DFT results

| formula | space group | system | method | remark | result |
|---|---|---|---|---|---|
| ZrNb | #11 | - | PBEsol | - | average volume per atom 19.7 Å³/atom |
| RuO2 | P42/mnm | at 6 GPa | PBEsol | - | lowest zone-centre optic mode frequency (negative when imaginary) 166.5 cm-1 |
| ordered InGa0.5Al0.5O3 | #187 | - | r²SCAN | doubtful | direction-averaged hole mass mh (harmonic mean) 1.876 mₑ |
| mercuric fluoride (HgF2) | #225 | at 2.5 GPa | PBE+D3(BJ) | - | lowest zone-centre optic mode frequency (negative when imaginary) 198.7 cm-1; birefringence Δn (ne − no) 0.000 |
| MgZnO2 | Pmn21 | +1% biaxial strain in the (001) plane | PBE | - | electron effective mass 0.26 mₑ |
| Fe3AlH | Pm-3m | - | PBEsol | - | magnetic moment 1.22 μB/atom |
| CdCr2SiO6 | #164 | - | LDA | - | magnetic moment 0.45 μB/atom |
| ordered GaTe0.5Se0.5 | #160 | at 2 GPa | PBE+D3(BJ) | - | average volume per atom 25.7 Å³/atom |